Calculated properties

Task: estimate the r²SCAN result for Ac$_{4}$Rh$_{3}$ (C2/m).
Answer: occupation n_6d per Ac atom 2.0, actinium 6d band centre (filled states only, Fermi level at zero) -2.17 eV, occupation n_5f per Ac atom 0.3, actinium 5f band centre (filled states only, Fermi level at zero) -2.17 eV, occupation n_4d per Rh atom 8.3 and rhodium 4d band centre (filled states only, Fermi level at zero) -2.45 eV

Q: What does r²SCAN give for ZrGa2 (Imma)?
A: The occupation n_4d per Zr atom is 3.2, the zirconium 4d band centre (filled states only, Fermi level at zero) is -2.21 eV, the occupation n_4s per Ga atom is 1.0, the gallium 4s band centre (filled states only, Fermi level at zero) is -7.60 eV, the occupation n_4p per Ga atom is 2.2 and the gallium 4p band centre (filled states only, Fermi level at zero) is -3.89 eV.

Task: estimate the r²SCAN+rVV10 result for C$_{14}$H$_{13}$Cl$_{2}$NO$_{2}$S (P$\bar{1}$).
Answer: occupation n_2p per C atom 2.8, band center ε_2p − E$_{VBM}$ of occupied C states -4.57 eV, occupation n_1s per H atom 0.6, band center ε_1s − E$_{VBM}$ of occupied H states -5.24 eV, occupation n_2p per O atom 4.8 and band center ε_2p − E$_{VBM}$ of occupied O states -3.60 eV

Q: What does r²SCAN give for La$_{6}$Au$_{2}$O (P2$_{1}$/c)?
A: The occupation n_2p per O atom is 4.8 and the oxygen 2p band centre (filled states only, Fermi level at zero) is -5.11 eV.

Q: What does r²SCAN give for Pb$_{2}$PtO$_{4}$ (Pbam)?
A: The occupation n_2p per O atom is 4.9 and the band center ε_2p − E$_{VBM}$ of occupied O states is -3.79 eV.

Task: estimate the r²SCAN result for Hf4Ti2Al3N3 (C2/c).
Answer: occupation n_2p per N atom 4.0 and nitrogen 2p band centre (filled states only, Fermi level at zero) -5.66 eV

Q: What does r²SCAN give for BaCu$_{9}$Ge$_{4}$ (I4/mcm)?
A: The occupation n_4p per Ge atom is 3.4 and the germanium 4p band centre (filled states only, Fermi level at zero) is -3.77 eV.

Task: estimate the r²SCAN+U+rVV10 result for V3Br7Cl (P3m1).
Answer: occupation n_3d per V atom 3.5, vanadium 3d band centre (filled states only, Fermi level at zero) -2.16 eV, occupation n_4p per Br atom 5.4, bromine 4p band centre (filled states only, Fermi level at zero) -3.22 eV, occupation n_3p per Cl atom 5.5 and chlorine 3p band centre (filled states only, Fermi level at zero) -4.54 eV